Calculated properties

[PBE] ordered Ge0.1Si0.9 (space group R3m, no. 160), under biaxial strain of -0.75% in the (0001) plane: volume per atom = 20.5 Å^3/atom
[PET-MAD-S 1.6 (machine-learned potential)] Ba2Cu2CS (space group P-6m2): volume per atom = 20.7 Å^3/atom